LDA gives GeSi2O6 (C2) (+0.8% uniaxial strain along [001]) an effective mass of electrons of 0.59 m₀.
PBE gives GeZr3O8 (Amm2) an effective mass of electrons of 0.76 m₀.
PBE gives Sr2SnZrO6 (Amm2) (at 2 GPa) an effective mass of electrons of 0.32 m₀.
LDA gives GeC3O8 (C2) (+2% uniaxial strain along [100]) an effective mass of electrons of 1.01 m₀.
PBEsol gives Sc4Al3N7 (R-3m) (-1% biaxial strain in the (0001) plane) an effective mass of electrons of 0.31 m₀.
rev-vdW-DF2 gives SiCN2H5BrCl2 (Pmm2) (at 1.5 GPa) an effective mass of electrons of 0.29 m₀.
PBEsol predicts that Sr2LaNbO6 (Pmm2) (+3% biaxial strain in the (001) plane) has an effective mass of electrons of 0.55 m₀.
GLLB-SC predicts that GeSi5N8 (Pm) has an effective mass of electrons of 0.43 m₀.
PBE predicts that KScTi2O6 (Amm2) has an effective mass of electrons of 4.99 m₀.
r²SCAN gives Li4Br3Cl (Pm-3m) an effective mass of electrons of 0.40 m₀.
PBEsol predicts that MgZn3O4 (Cm) has an effective mass of electrons of 0.20 m₀.
rev-vdW-DF2 predicts that WMoS3Se (P3m1) has an effective mass of electrons of 0.56 m₀.
PBEsol predicts that tetragonal RbTaO3 has an effective mass of electrons of 0.42 m₀.
PBEsol predicts that Ta2O5 (Pmmn) (+1.5% uniaxial strain along [001], other dimensions held) has an effective mass of electrons of 0.47 m₀.
PBEsol gives ZrGe3Si2N8 (C2) (+3% biaxial strain in the (001) plane, other dimensions held) an effective mass of electrons of 0.29 m₀.
PBEsol gives KLiTa2O6 (R3) an effective mass of electrons of 1.12 m₀.